First-principles data

When orthorhombic NiNbAs in Pnma is calculated with PET-OMat-S (machine-learned potential), the formation enthalpy is -0.52 eV/atom.
We ran DFT-HSE06 on tetragonal GaIn3Zn4Ca2 in P-4m2 and found that its average DOS within approximately ±0.4 eV of the Fermi level is 0.305 states/eV per atom.
We ran rev-vdW-DF2 on the cubic In2AuPd (110) surface in Fm-3m (4.7 Å thick film) (remark: doubtful: it includes the strain energy of another functional's geometry) and found that its surface energy σ is 0.71 J/m^2.
When the rhombohedral SnCd2Pb2Se5 (11-20) surface in R-3m (8.4 Å thick film) is calculated with SCAN, the calculated band gap Eg is 1.09 eV.
When a neutral missing palladium atom (V_Pd) (site 4 of 5) in tetragonal Pd14MnMg in P4/mmm (32-atom supercell, referenced to the pure elements) is calculated with OFR2 (remark: doubtful: it includes the strain energy of another functional's geometry), the ΔEf is 1.51 eV.
When the monoclinic CsC2N5 (001) surface in C2/c (9.0 Å thick film) is calculated with HSE12, the E_vac − E_CBM is 1.37 eV.
We ran DFT-PBEsol on a thin film exposing the (101) face of PtIr2Ti3 (~11 Å thick ({301} of the parent tetragonal lattice)) and found that its E_vac − EF is 4.27 eV.
We ran DFT-HSE06 on chlorine substituting for tellurium (Cl_Te) in tetragonal Zr5Te4 in I4/m (on 1 of 12 sublattice sites) and found that its average DOS within approximately ±0.4 eV of the Fermi level is 0.493 states/eV per atom.
We ran DFT-PBEsol on Al substituting for In (site 1 of 8) in In4P3Sb in P1 (1 in 16) and found that its energy of substitution is -0.41 eV.
When orthorhombic Zr2ScP in Cmcm is calculated with DFT-r2SCAN, the cell parameter a is 3.571 Å, the lattice parameter b is 10.60 Å and the c-axis lattice parameter is 8.496 Å.
We ran r2SCAN+SOC on a neutral Hf vacancy (next to 12 Al and 4 Hf) in Hf3NbAl8 in R3m (48-atom cell) and found that its average DOS within approximately ±0.4 eV of the Fermi level is 0.396 states/eV per atom.
We ran DFT-PBEsol on the trigonal Sr2RaS3 (10-10) surface in P-3m1 (11.3 Å thick film) and found that its E_vac − E_CBM is 2.60 eV.
When a neutral missing gallium atom (V_Ga) (next to 2 As and 2 Sb) in orthorhombic Ga2In2AsSb3 in Amm2 (cell size N_atoms = 32) is calculated with DFT-HSE06, the calculated largest eigenvalue gap in the neighborhood of the Fermi level is 0.422 eV and the calculated gap between the highest occupied and lowest unoccupied levels is 0.000 eV.
We ran DFT-HSE06 on the rhombohedral Y4LaSe5 (11-20) surface in R-3m (6.1 Å thick film) (remark: doubtful: it includes the strain energy of another functional's geometry) and found that its surface energy σ is 0.87 J/m^2.
We ran r2SCAN+D3(BJ) on germanium substituting for sulfur (Ge_S) (site 2 of 3) in monoclinic ZrS3 in P21/m (on 1 of 24 sublattice sites) (remark: doubtful) and found that its energy of substitution is 2.55 eV.
When a thin film exposing the (010) face of AlAg2Mn2S6 (ca. 10 Å thick, in the ordered crystal's own setting, outermost S sites occupied by Te) is calculated with WC, the average DOS within approximately ±0.2 eV of the Fermi level is 0.349 states/eV per atom, the spin polarization near the Fermi level is -1.21 % and the highest spin magnetic moment among all atomic sites is 2.467 μ_B.